Simulation summary

Formula; Symmetry; Case; Functional; Remark; Result
hydroxylated monoclinic HfO2(-111) slab carrying 2.3 terminal OH groups, 2.3 bridging OH groups and 2.3 H2O molecules per square nanometer of surface; -; Cl atom (bonded to Mo) of intact adsorbed MoO2Cl2, adsorbed at an areal density of 0.76/nm²; r2SCAN on r2SCAN+rVV10 geometries; a bond of the surface opens; "Bader charge of Cl (ground state) -0.50 e; Bader charge of Cl (with the core hole, counting its charge) 0.11 e; adsorbate's gain of Bader electrons with the core hole (which overstates the charge transfer) 0.28"
an extra Rh atom in amorphous GeSe; -; charge 0, mean over cells; DD-PBE0 on r2SCAN geometries; "not checked against measurements; a learned potential made the glass; charge or spin leaves the guest in some cells; an electronic state is unsure"; barrier to migrate 10 Å from its lowest site 1.79 eV
WC; P-6m2; Hf substituting for W (HfW); r²SCAN; -; "Bader charge of Hf 1.87 e; magnetic moment of Hf 0 μB; relaxation volume 4.1 Å³; shortest Hf-C distance 2.27 Å; shortest Hf-W distance 2.84 Å"
InGaZnO4 in a low-density amorphous state at 5.53 g/cm³; -; "O atom (bonded to 1 In, 1 Ga and 1 Zn; 3.03 Å from the defect) at two interstitial H from a split H2 (charge 0; as one H on metal and a hydroxyl; the metals nearest to either H are Zn at 1.7 Å, Zn at 1.7 Å, Zn at 2.3 Å, Ga at 2.4 Å and Ga at 2.6 Å)"; HSE06 on r2SCAN geometries; "such values missed their lab check; a learned potential made the glass"; quadrupole coupling C_Q of ¹⁷O 3.99 MHz